Computed values

Calculations on Sr2LaSbO6 (C2/m, #12) with DFT-HSE06 yield an E_f of -2.65 eV/atom.
With vdW-DF-cx, we obtain for ordered In0.5Ga0.5P (R-3m, #166) (remark: doubtful: it includes the strain energy of another functional's geometry) an E_f of -0.13 eV/atom.
Calculations on In4BAs3Sb2 (Cm, #8) with DFT-PBEsol yield an E_f of 0.06 eV/atom.
Calculations on CoNi2Cu3Sn6 (R-3, #148) with SOGGA yield an E_f of -0.19 eV/atom.
Calculations on MgCdGe2P4 (I-4) with PET-OMAD-S (machine-learned potential) yield an E_f of -0.20 eV/atom.
Calculations on K2TeO4 (I-42m, #121) with SCAN+rVV10 yield an E_f of -1.51 eV/atom.
With DFT (LDA), we obtain for Cd3HgZn2Te6 (P3m1) an E_f of -0.23 eV/atom.
With SevenNet-0 (machine-learned potential), we obtain for BaCaCO3F2 (P63/mmc) an E_f of -2.88 eV/atom.
With DFT-r2SCAN, we obtain for Fr2CsAgF6 (Fm-3m) an E_f of -2.24 eV/atom.
With DFT-PBEsol, we obtain for Ba3Ga3Ge2SbO14 (P321, #150) an E_f of -2.22 eV/atom.
Calculations on AlSnTe3 (P-31m, #162) with DFT (LDA) yield an E_f of -0.23 eV/atom.
With DFT-PBEsol, we obtain for Cu2InBSe4 (I-4, #82) an E_f of -0.24 eV/atom.
Calculations on In3PS3 (Cm) with PET-OMAD-S (machine-learned potential) yield an E_f of -0.43 eV/atom.
Calculations on Ba2SrSc (F-43m, #216) with LAK yield an E_f of 0.30 eV/atom.
With DFT-PBEsol, we obtain for K2SCl6 (Fm-3m) an E_f of -1.10 eV/atom.
With DFT-PBEsol, we obtain for ordered Hf0.25Zr0.75O2 (I-42m, #121) an E_f of -3.50 eV/atom.
With DFT-PBEsol, we obtain for Hg3STe2 (Cmc21) an E_f of -0.15 eV/atom.
With revTPSS, we obtain for LaAuCu2 (R3m, #160) (remark: doubtful: it includes the strain energy of another functional's geometry) an E_f of -0.26 eV/atom.
With DFT-HSE06, we obtain for Au7Sn (Fm-3m, #225) an E_f of -0.01 eV/atom.
With PET-MAD-S 1.6 (machine-learned potential), we obtain for Zr2ZnGa5 (Cmmm, #65) an E_f of -0.45 eV/atom.
With optB88-vdW, we obtain for Ir2Ni2GeSi (P4mm) (remark: doubtful: it includes the strain energy of another functional's geometry) an E_f of -0.26 eV/atom.
Calculations on LaAuSn (F-43m, #216) with DFT-r2SCAN yield an E_f of -0.97 eV/atom.
With SCAN, we obtain for TaWMoRh (P4mm) an E_f of -0.09 eV/atom.
Calculations on Al6PAs4Sb (P3m1, #156) with rSCAN yield an E_f of -0.57 eV/atom.
Calculations on ordered Al0.8Ga0.2As (Imm2, #44) with LAK (remark: doubtful: it includes the strain energy of another functional's geometry) yield an E_f of -0.56 eV/atom.
Calculations on YTaN2O (Pmc2_1, #26) with DFT-HSE06 yield an E_f of -2.05 eV/atom.
With DFT-r2SCAN, we obtain for SrRuP (P4/nmm, #129) an E_f of -0.96 eV/atom.
Calculations on SrPbF6 (P312, #149) with DFT (LDA) (remark: doubtful: it includes the strain energy of another functional's geometry) yield an E_f of -2.88 eV/atom.
Calculations on CsIrSe2 (P-3m1, #164) with SevenNet-l3i5 (machine-learned potential) yield an E_f of -0.54 eV/atom.
With PET-OMAD-S (machine-learned potential), we obtain for Ta3W4Nb (Pmm2) an E_f of 0.06 eV/atom.
With DFT-PBEsol, we obtain for La2Pt2SbAs (C2/m, #12) an E_f of -1.23 eV/atom.
Calculations on TaW2N3 (R32, #155) with r2SCAN+SOC yield an E_f of -0.54 eV/atom.